With DFT-r2SCAN, we obtain for a Zn atom (bonded to 4 O; 2.83 Å from the defect) at an O vacancy holding one H (charge -1; as H on metal; the missing O was bonded to 3 In; nearest metals Ga at 1.6 Å, In at 2.1 Å, In at 2.1 Å, In at 2.2 Å and In at 3.9 Å) in amorphous In-Ga-Zn oxide (In:Ga:Zn = 10:1:1) (remark: such values missed their lab check; a learned potential made the glass; it may ionize in a larger cell; metals trap two of the electrons, and in HSE06 such forms are almost never as stable as charge +1) a quadrupole coupling C_Q of ⁶⁷Zn of 22.5 MHz and a field-gradient asymmetry η of 0.20. Calculations on a Zn atom (bonded to 4 O; 2.86 Å from the defect) at interstitial H (charge +1; as a hydroxyl; nearest metals Ga at 2.3 Å, Ga at 2.7 Å, In at 2.8 Å, Zn at 2.9 Å and In at 3.0 Å) in amorphous InGaZnO₄ quenched at 3 K/ps with DFT-r2SCAN (remark: such values missed their lab check; a learned potential made the glass; includes a lasting rearrangement of the glass) yield a quadrupole coupling C_Q of ⁶⁷Zn of 33.7 MHz and a field-gradient asymmetry η of 0.75. With LAK on r²SCAN geometries, we obtain for a Zn atom (bonded to 4 O; 3.43 Å from the defect) at an O vacancy (charge 0; the missing O was bonded to 1 Ga and 2 Zn; nearest metals Ga at 1.5 Å, Zn at 1.7 Å, Zn at 1.7 Å, Zn at 3.4 Å and Zn at 3.4 Å) in amorphous oxide with a metal composition of In:Ga:Zn = 1:1:4 (remark: such values missed their lab check; a learned potential made the glass) a quadrupole coupling C_Q of ⁶⁷Zn of 23.5 MHz. With DFT-r2SCAN, we obtain for a Zn atom (bonded to 4 O and 1 H; to 5 O without the defect; 1.95 Å from the defect) at an O vacancy holding one H (charge +1; as H on metal; the missing O was bonded to 1 In and 3 Zn; nearest metals Zn at 2.0 Å, In at 2.1 Å, Zn at 2.4 Å, Zn at 2.5 Å and Zn at 3.4 Å) in amorphous In-Ga-Zn oxide (In:Ga:Zn = 3:1:2) (remark: such values missed their lab check; a learned potential made the glass; the sign means little, as η is near 1) a quadrupole coupling C_Q of ⁶⁷Zn of 10.5 MHz and a field-gradient asymmetry η of 1. With LAK on r²SCAN geometries, we obtain for a Zn atom (bonded to 4 O; 2.58 Å from the defect) at interstitial H (charge -1; as a hydroxyl; nearest metals Zn at 2.4 Å, Zn at 2.5 Å, Zn at 2.6 Å, In at 2.8 Å and Zn at 3.1 Å) in amorphous oxide with a metal composition of In:Ga:Zn = 1:1:2 (remark: such values missed their lab check; a learned potential made the glass; it may ionize in a larger cell; metals trap two of the electrons, and in HSE06 such forms are almost never as stable as charge +1) a quadrupole coupling C_Q of ⁶⁷Zn of -27.6 MHz. With HSE06 on r²SCAN geometries, we obtain for a Zn atom (bonded to 4 O at 1.91 to 2.06 Å) (the lower in coupling of 2 such) in a-In-Zn-O (cation ratio In:Zn = 1:3) (defect-free, quenched sample 4) (remark: such values missed their lab check; a learned potential made the glass) a quadrupole coupling C_Q of ⁶⁷Zn of -17.3 MHz. Calculations on a Zn atom (bonded to 4 O at 1.92 to 2.04 Å) in amorphous In-Ga-Zn oxide (In:Ga:Zn = 2:1:3) (defect-free, quenched sample 2) with LAK on r²SCAN geometries (remark: such values missed their lab check; a learned potential made the glass) yield a quadrupole coupling C_Q of ⁶⁷Zn of 16.3 MHz. Calculations on a Zn atom (bonded to 5 O at 1.95 to 2.45 Å) in amorphous In-Ga-Zn oxide (In:Ga:Zn = 4:2:3) (defect-free, quenched sample 3) with LAK on r²SCAN geometries (remark: such values missed their lab check; a learned potential made the glass) yield a quadrupole coupling C_Q of ⁶⁷Zn of 16.7 MHz. With DFT-r2SCAN, we obtain for a Zn atom (bonded to 4 O and 1 H; to 5 O without the defect; 1.86 Å from the defect) at an O vacancy holding one H (charge +1; as H on metal; the missing O was bonded to 2 Ga and 1 Zn; nearest metals Ga at 1.8 Å, Zn at 1.9 Å, Ga at 2.6 Å, Ga at 2.7 Å and Ga at 3.7 Å) in amorphous oxide with a metal composition of In:Ga:Zn = 2:1:1 (remark: such values missed their lab check; a learned potential made the glass) a quadrupole coupling C_Q of ⁶⁷Zn of -37.8 MHz and a field-gradient asymmetry η of 0.47. With DFT-r2SCAN, we obtain for a Zn atom (bonded to 4 O; 3.54 Å from the defect) at an O vacancy holding one H (charge -1; as H on metal; the missing O was bonded to 2 In and 2 Zn; nearest metals Zn at 1.8 Å, In at 2.0 Å, Zn at 2.3 Å, In at 2.7 Å and In at 3.7 Å) in amorphous oxide with a metal composition of In:Ga:Zn = 5:1:6 (remark: such values missed their lab check; a learned potential made the glass; it may ionize in a larger cell; metals trap two of the electrons, and in HSE06 such forms are almost never as stable as charge +1) a quadrupole coupling C_Q of ⁶⁷Zn of 13.2 MHz and a field-gradient asymmetry η of 0.58. Calculations on a Zn atom (bonded to 4 O; 2.51 Å from the defect) at interstitial H (charge -1; as a hydroxyl; nearest metals Zn at 2.5 Å, Zn at 2.6 Å, In at 2.7 Å, Ga at 3.0 Å and Zn at 3.0 Å) in amorphous In-Ga-Zn oxide (In:Ga:Zn = 1:3:6) with LAK on r²SCAN geometries (remark: such values missed their lab check; a learned potential made the glass; it may ionize in a larger cell; metals trap two of the electrons, and in HSE06 such forms are almost never as stable as charge +1; includes a lasting rearrangement of the glass) yield a quadrupole coupling C_Q of ⁶⁷Zn of 26.4 MHz. Calculations on a Zn atom (bonded to 4 O; 3.81 Å from the defect) at an O vacancy holding one H (charge -1; as H on metal; the missing O was bonded to 2 Ga and 1 Zn; nearest metals Zn at 1.7 Å, Ga at 1.8 Å, Ga at 2.6 Å, Zn at 2.9 Å and In at 3.2 Å) in amorphous oxide with a metal composition of In:Ga:Zn = 2:1:2 with LAK on r²SCAN geometries (remark: such values missed their lab check; a learned potential made the glass; it may ionize in a larger cell; metals trap two of the electrons, and in HSE06 such forms are almost never as stable as charge +1; includes a lasting rearrangement of the glass) yield a quadrupole coupling C_Q of ⁶⁷Zn of -31.2 MHz. With DFT-r2SCAN, we obtain for a Zn atom (bonded to 3 O; to 4 O without the defect; 1.71 Å from the defect) at an O vacancy (charge 0; the missing O was bonded to 1 In and 3 Zn; nearest metals Zn at 1.6 Å, Zn at 1.7 Å, In at 2.2 Å, Zn at 2.6 Å and Zn at 3.1 Å) in a-In-Zn-O (cation ratio In:Zn = 1:5) (remark: such values missed their lab check; a learned potential made the glass) a quadrupole coupling C_Q of ⁶⁷Zn of -20.7 MHz and a field-gradient asymmetry η of 0.61. Calculations on a Zn atom (bonded to 5 O at 1.92 to 2.32 Å) in amorphous oxide with a metal composition of In:Ga:Zn = 1:2:1 (defect-free, quenched sample 2) with LAK on r²SCAN geometries (remark: such values missed their lab check; a learned potential made the glass) yield a quadrupole coupling C_Q of ⁶⁷Zn of 29.1 MHz. With HSE06 on r²SCAN geometries, we obtain for a Zn atom (bonded to 4 O at 1.95 to 2.07 Å) in amorphous oxide with a metal composition of In:Ga:Zn = 1:3:2 (defect-free, quenched sample 2) (remark: such values missed their lab check; a learned potential made the glass) a quadrupole coupling C_Q of ⁶⁷Zn of 17.2 MHz. With DFT-r2SCAN, we obtain for a Zn atom (bonded to 4 O; to 5 O without the defect; 3.15 Å from the defect) at an O vacancy holding one H (charge -1; as H on metal; the missing O was bonded to 3 Ga; nearest metals Ga at 1.9 Å, Ga at 1.9 Å, Ga at 2.3 Å, Zn at 3.2 Å and Ga at 3.3 Å) in a-Ga-Zn-O (cation ratio Ga:Zn = 2:1) (remark: such values missed their lab check; a learned potential made the glass; metals trap two of the electrons, and in HSE06 such forms are almost never as stable as charge +1) a quadrupole coupling C_Q of ⁶⁷Zn of -22.0 MHz and a field-gradient asymmetry η of 0.49. With HSE06 on r²SCAN geometries, we obtain for a Zn atom (bonded to 4 O; 3.71 Å from the defect) at an O vacancy holding one H (charge +1; as H on metal; the missing O was bonded to 2 Ga and 2 Zn; nearest metals Ga at 1.7 Å, Zn at 2.5 Å, Zn at 2.7 Å, Zn at 3.4 Å and Ga at 3.6 Å) in amorphous Ga-Zn oxide (Ga:Zn = 1:2) (remark: such values missed their lab check; a learned potential made the glass; includes a lasting rearrangement of the glass) a quadrupole coupling C_Q of ⁶⁷Zn of 19.1 MHz. With DFT-r2SCAN, we obtain for a Zn atom (bonded to 4 O; 3.23 Å from the defect) at an O vacancy holding one H (charge -1; as H on metal; the missing O was bonded to 2 Ga and 1 Zn; nearest metals Ga at 1.9 Å, Zn at 1.9 Å, Ga at 2.4 Å, Zn at 3.2 Å and Ga at 3.3 Å) in amorphous Ga-Zn oxide (Ga:Zn = 1:1) (remark: such values missed their lab check; a learned potential made the glass; metals trap two of the electrons, and in HSE06 such forms are almost never as stable as charge +1) a quadrupole coupling C_Q of ⁶⁷Zn of 27.4 MHz and a field-gradient asymmetry η of 0.36. With HSE06 on r²SCAN geometries, we obtain for a Zn atom (bonded to 4 O; 3.97 Å from the defect) at interstitial H (charge -1; as a hydroxyl; nearest metals Ga at 2.4 Å, Zn at 2.5 Å, Zn at 2.5 Å, Zn at 2.6 Å and Zn at 3.0 Å) in a-Ga-Zn-O (cation ratio Ga:Zn = 1:5) (remark: such values missed their lab check; a learned potential made the glass; it may ionize in a larger cell; metals trap two of the electrons, and in HSE06 such forms are almost never as stable as charge +1; includes a lasting rearrangement of the glass) a quadrupole coupling C_Q of ⁶⁷Zn of -14.3 MHz. With r²SCAN with semicore states, we obtain for a Zn atom (bonded to 4 O at 1.92 to 2.00 Å) in amorphous oxide with a metal composition of In:Ga:Zn = 1:4:1 (defect-free, quenched sample 2) (remark: such values missed their lab check; a learned potential made the glass) a quadrupole coupling C_Q of ⁶⁷Zn of -12.9 MHz. With LAK on r²SCAN geometries, we obtain for a Zn atom (bonded to 4 O; 3.32 Å from the defect) at an O vacancy (charge 0; the missing O was bonded to 3 In; nearest metals In at 1.8 Å, In at 1.9 Å, In at 2.7 Å, Zn at 3.0 Å and Zn at 3.3 Å) in a-In-Zn-O (cation ratio In:Zn = 1:1) (remark: such values missed their lab check; a learned potential made the glass) a quadrupole coupling C_Q of ⁶⁷Zn of 17.5 MHz. With DFT-r2SCAN, we obtain for a Zn atom (bonded to 5 O; to 4 O without the defect; 3.97 Å from the defect) at interstitial H (charge -1; as a hydroxyl; nearest metals Zn at 2.4 Å, In at 2.4 Å, In at 2.8 Å, Zn at 3.0 Å and In at 3.0 Å) in amorphous In-Zn oxide (In:Zn = 1:2) (remark: such values missed their lab check; a learned potential made the glass; it may ionize in a larger cell; metals trap two of the electrons, and in HSE06 such forms are almost never as stable as charge +1; the sign means little, as η is near 1) a quadrupole coupling C_Q of ⁶⁷Zn of 20.7 MHz and a field-gradient asymmetry η of 0.92. With HSE06 on r²SCAN geometries, we obtain for a Zn atom (bonded to 4 O at 1.93 to 2.13 Å) in a-In-Zn-O (cation ratio In:Zn = 2:1) (defect-free, quenched sample 2) (remark: such values missed their lab check; a learned potential made the glass) a quadrupole coupling C_Q of ⁶⁷Zn of -29.9 MHz.